DFT results

| Formula | Symmetry | Case | Theory | Remark | Ionization potential [eV] |
|---|---|---|---|---|---|
| CsIF | I4/mmm | (110) slab, 9.3 Å film | DFT-HSE06 | - | 5.9 |
| AlSiCN | P3m1 | (11-20) surface, 9.3 Å film | DFT-PBEsol | - | 5.3 |
| beta-BiCsS2 | - | (001) slab, 3.6 Å film | HSE12s | - | 4.9 |
| V2MgO2F8 | C2/m | nanosheet, 1 layer | HISS | - | 12.0 |
| CuGd3O6 | P-1 | (110) slab, 8.8 Å film | HISS | - | 7.1 |
| orthorhombic NiYO3 perovskite | - | (100) slab, 5.5 Å film | r2SCAN+rVV10 | - | 6.0 |
| Au3TlO6 | C2/m | nanosheet, 2 layers | rVV10 | - | 6.8 |
| AlCl3 | - | nanosheet | DFT-r2SCAN | - | 8.3 |
| SnPbSe2 | - | Se_Pb^0 center in a sheet, 36-atom cell | HSEsol | doubtful | 6.1 |
| AlBiO3 | - | (100)-oriented film, about 8 Å thick (on the ordered crystal's own axes) | HLE17 | - | 7.0 |
| Hg3CdSe2Te2 | R3m | (11-20) slab, 6.7 Å film | DFT-r2SCAN | - | 5.3 |
| Sn3Ag2Se8 | C2/m | (110) slab, 13.0 Å film | DFT-r2SCAN | - | 5.5 |
| AlInCu2S2Se2 | C2 | (100) slab, 5.5 Å film | DFT-HSE06 | - | 5.5 |
| RuCs2O2Cl4 | I4/mmm | (100) slab, 3.6 Å film | HISS+SOC | - | 8.2 |
| Cd2HgO3 | Imm2 | (010) surface, 21.7 Å film | HLE17 | - | 7.1 |
| HgTl2Se2 | Pbam | (010) slab, 22.8 Å film | DFT-r2SCAN | - | 5.3 |